Computed values

| Formula | Symmetry | System | Functional | Remark | Result |
|---|---|---|---|---|---|
| polar o-Hf₀.₅Zr₀.₅O₂ with 6.25% of the cations replaced by La and 1.56% of the O sites left vacant as compensation | - | (111) film at -2% biaxial strain, one quasi-random Hf15Zr15La2O63 cell | r2SCAN+rVV10 | - | density ρ 8.261 g/cm³; ω_eff of the polar phonons 293 cm-1 |
| La/F co-substituted polar orthorhombic ZrO₂, La at 6.25% of the cation sublattice and F at 3.12% of the anion sublattice | - | stress-free, one quasi-random Zr30La2O62F2 cell | r2SCAN+rVV10 | - | density ρ 6.040 g/cm³; ω_eff of the polar phonons 292 cm-1 |
| Ce-doped monoclinic HfO₂ (P21/c) with 12.5% of cation sites substituted | - | clamped to the polar phase's (111) plane at 0% biaxial strain, in its own lowest orientation, one quasi-random Hf28Ce4O64 cell | r2SCAN+rVV10 | the monoclinic phase is strongly distorted | density ρ 9.584 g/cm³; ω_eff of the polar phonons 189 cm-1 |
| tetragonal P42/nmc ZrO₂ with Nd substituting 6.25% of the cation sites and charge-compensating vacancies on 1.56% of the O sites | - | clamped to the polar phase's (001) plane at +2% biaxial strain, in its own lowest orientation, one quasi-random Zr30Nd2O63 cell | r2SCAN+rVV10 | the tetragonal cell is distorted, and is tetragonal only on average | density ρ 5.879 g/cm³; ω_eff of the polar phonons 247 cm-1 |
| polar o-HfO₂ with 6.25% of the cations replaced by Sr and 3.12% of the O sites left vacant as compensation | - | (111) film at -2% biaxial strain, one quasi-random Hf30Sr2O62 cell | r2SCAN+rVV10 | - | density ρ 10.257 g/cm³; ω_eff of the polar phonons 300 cm-1 |
| solid Ru(C12H13)(C5H5) (C12H13 has SMILES C1=CC(CCc2ccc[cH-]2)=CC1) | - | molecular crystal, space group P21/c, 4 formula units per primitive cell, hypothetical packing copied from the Fe analogue, an ordered model of a disordered crystal | rev-vdW-DF2 | - | density ρ 1.673 g/cm³; unique-axis length 7.503 Å |
| wurtzite-type AlN with lutetium substituted on 8.33% of the cation sites | - | (0001) film at 0% biaxial strain, one quasi-random Al44Lu4N48 cell | r2SCAN+rVV10 | - | density ρ 4.097 g/cm³; effective frequency of polar phonons polarised perpendicular to c 651 cm-1; effective polar phonon frequency for E ∥ c 582 cm-1 |
| solid In2(C6H9F3NO)2(Me)4 (C6H9F3NO has SMILES CC(C)(C)N=C([O-])C(F)(F)F) | - | molecular crystal, space group P21/c, 2 formula units per primitive cell, hypothetical packing copied from the Al analogue, an ordered model of a disordered crystal | rev-vdW-DF2 | - | density ρ 1.793 g/cm³; unique-axis length 15.262 Å |
| intermetallic ZrAl | Cmcm | aluminum atoms randomly occupying zirconium lattice sites, 6.2 per 100 lattice sites, or 12% of the Zr sites | DFT-PBEsol | - | density ρ 4.86 g/cm³; relative volume difference from the pristine crystal with the same number of sites (uncertain by 0.5 percentage points or more) -2.1 % |
| tantalum monocarbide | Fm3̄m | chlorine atoms randomly occupying carbon lattice sites, 5.8 per 100 lattice sites, or 12% of the C sites | DFT-PBEsol | - | density ρ 14.0 g/cm³; relative volume difference from the pristine crystal with the same number of sites (uncertain by 0.5 percentage points or more) 6.1 % |
| solid Hf(C5H5)2(CH6B)2 (CH6B has SMILES [BH3-]C) | - | molecular crystal, space group Pna21, 4 formula units per primitive cell, hypothetical packing copied from the Zr analogue | rev-vdW-DF2 | - | density ρ 1.897 g/cm³; shortest unit-cell edge 9.204 Å; second-shortest cell length 9.236 Å; longest unit-cell edge 15.091 Å |
| polar o-HfO₂ with 6.25% of the cations replaced by Mg and 3.12% of the O sites left vacant as compensation | - | (111) film at 0% biaxial strain, one quasi-random Hf30Mg2O62 cell | r2SCAN+rVV10 | - | density ρ 10.032 g/cm³; ω_eff of the polar phonons 306 cm-1 |
| O-deficient, Ca-doped monoclinic HfO₂ (P21/c), 3.12% of cation sites holding Ca and 1.56% of O sites empty for charge neutrality | - | clamped to the polar phase's (001) plane at +2% biaxial strain, in its own lowest orientation, one quasi-random Hf31CaO63 cell | r2SCAN+rVV10 | - | density ρ 9.884 g/cm³; ω_eff of the polar phonons 344 cm-1 |
| wurtzite AlN with B on 8.33% of the cation sites, with the dopants filling adjacent basal planes in turn | - | stress-free, Al44B4N48 cell | r2SCAN+rVV10 | - | density ρ 3.287 g/cm³; effective frequency of polar phonons polarised perpendicular to c 653 cm-1; effective polar phonon frequency for E ∥ c 631 cm-1 |
| solid Ba(C12H26O6)(hfac)2 (C12H26O6 has SMILES COCCOCCOCCOCCOCCOC) | - | molecular crystal, space group C2/c, 4 formula units per primitive cell | rev-vdW-DF2 | - | density ρ 1.784 g/cm³; unique-axis length 13.930 Å |
| tetragonal P42/nmc ZrO₂ with Pb substituting 9.38% of the cation sites and charge-compensating vacancies on 4.69% of the O sites | - | stress-free, one quasi-random Zr29Pb3O61 cell | r2SCAN+rVV10 | the tetragonal cell is distorted, and is tetragonal only on average | density ρ 6.428 g/cm³; ω_eff of the polar phonons 264 cm-1 |
| polar o-Hf₀.₅Zr₀.₅O₂ with 6.25% of the cations replaced by Lu and 1.56% of the O sites left vacant as compensation | - | (001) film at 0% biaxial strain, one quasi-random Hf15Zr15Lu2O63 cell | r2SCAN+rVV10 | - | density ρ 8.309 g/cm³; ω_eff of the polar phonons 306 cm-1 |
| solid Zr(C7H7)(C5H4Me) (C7H7 has SMILES C1=CC=C[CH-]C=C1) | - | molecular crystal, space group P21/c, 4 formula units per primitive cell | rev-vdW-DF2 | - | density ρ 1.650 g/cm³; unique-axis length 8.216 Å; lowest non-acoustic phonon frequency at the Gamma point 24 cm-1 |
| wurtzite-type Al₀.₇₅Sc₀.₂₅N with lanthanum substituted on 8.33% of the cation sites | - | (0001) film at +1% biaxial strain, one quasi-random Al32Sc12La4N48 cell | r2SCAN+rVV10 | - | density ρ 3.772 g/cm³; effective frequency of polar phonons polarised perpendicular to c 543 cm-1; effective polar phonon frequency for E ∥ c 434 cm-1 |
| O-deficient, Al-doped monoclinic HfO₂ (P21/c), 12.5% of cation sites holding Al and 3.12% of O sites empty for charge neutrality | - | clamped to the polar phase's (111) plane at -2% biaxial strain, in its own lowest orientation, one quasi-random Hf28Al4O62 cell | r2SCAN+rVV10 | - | density ρ 9.430 g/cm³; ω_eff of the polar phonons 327 cm-1 |
| cation-codoped polar orthorhombic Hf₀.₅Zr₀.₅O₂ containing Sc (6.25% of cation sites) and W (3.12% of cation sites) | - | stress-free, one quasi-random Zr15Hf14Sc2WO64 cell | r2SCAN+rVV10 | - | density ρ 8.033 g/cm³; ω_eff of the polar phonons 307 cm-1 |
| tetragonal (P42/nmc) HfO2 with Y on 12.5% of the cation sites, Si on 6.25% of the cation sites and compensating vacancies on 3.12% of the O sites | - | stress-free, one quasi-random Hf26Y4Si2O62 cell | r2SCAN+rVV10 | the tetragonal cell is distorted, and is tetragonal only on average | density ρ 9.420 g/cm³ |
| pentatungsten trisilicide | I4/mcm | randomly distributed W vacancies, 6.2 per 100 lattice sites, or 10% of the W sites | DFT-PBEsol | - | density ρ 13.7 g/cm³; relative volume difference from the pristine crystal with the same number of sites (uncertain by 0.5 percentage points or more) -2.0 % |
| niobium trialuminide | I4/mmm | site-exchange disorder, D022 structure, long-range order parameter 0.00, where 1 is ordered and 0 random | DFT-PBEsol | a cell changed shape, which a film might not allow | density ρ 4.41 g/cm³; relative volume difference from the pristine crystal with the same number of sites (uncertain by 0.5 percentage points or more) 4.3 % |
| solid Ta(NtBu)(NMe2)3 | - | molecular crystal, space group R-3, 2 formula units per primitive cell, hypothetical packing copied from the Nb analogue, an ordered model of a disordered crystal | rev-vdW-DF2 | - | density ρ 1.673 g/cm³; lattice constant a 11.181 Å; lattice constant c 21.143 Å; lowest non-acoustic phonon frequency at the Gamma point 33 cm-1 |
| polar orthorhombic (Pca21) HfO2 with Sc on 6.25% of the cation sites and compensating vacancies on 1.56% of the O sites | - | (111) film at -3% biaxial strain, one quasi-random Hf30Sc2O63 cell | r2SCAN+rVV10 | - | density ρ 10.460 g/cm³; ω_eff of the polar phonons 328 cm-1 |
| tetragonal P42/nmc HfO₂ with Al substituting 6.25% of the cation sites and charge-compensating vacancies on 1.56% of the O sites | - | clamped to the polar phase's (111) plane at -2% biaxial strain, in its own lowest orientation, one quasi-random Hf30Al2O63 cell | r2SCAN+rVV10 | the tetragonal cell is distorted, and is tetragonal only on average | density ρ 10.186 g/cm³; ω_eff of the polar phonons 275 cm-1 |
| polar o-Hf₀.₅Zr₀.₅O₂ with 12.5% of the cations replaced by In and 3.12% of the O sites left vacant as compensation | - | stress-free, one quasi-random Hf14Zr14In4O62 cell | r2SCAN+rVV10 | - | density ρ 8.030 g/cm³; ω_eff of the polar phonons 270 cm-1 |
| w-ZnO with 8.33% Ga and 4.17% compensating vacancies on the cation sublattice | - | stress-free, one quasi-random Zn42Ga4O48 cell | r2SCAN+rVV10 | - | density ρ 5.631 g/cm³; effective frequency of polar phonons polarised perpendicular to c 396 cm-1; effective polar phonon frequency for E ∥ c 360 cm-1 |
| Ga/V co-substituted ZrO₂ (monoclinic, P21/c) with cation fractions of 6.25% and 6.25%, respectively | - | stress-free, one quasi-random Zr28Ga2V2O64 cell | r2SCAN+rVV10 | - | density ρ 5.702 g/cm³; ω_eff of the polar phonons 332 cm-1 |
| wurtzite Al0.67Sc0.33N with La on 8.33% of the cation sites | - | (0001) film at 0% biaxial strain, one quasi-random Al28Sc16La4N48 cell | r2SCAN+rVV10 | - | density ρ 3.821 g/cm³; effective frequency of polar phonons polarised perpendicular to c 539 cm-1; effective polar phonon frequency for E ∥ c 439 cm-1 |
| wurtzite GaN with Gd on 33.3% of the cation sites | - | (0001) film at -1% biaxial strain, one quasi-random Ga32Gd16N48 cell | r2SCAN+rVV10 | - | density ρ 7.046 g/cm³; effective frequency of polar phonons polarised perpendicular to c 475 cm-1; effective polar phonon frequency for E ∥ c 416 cm-1 |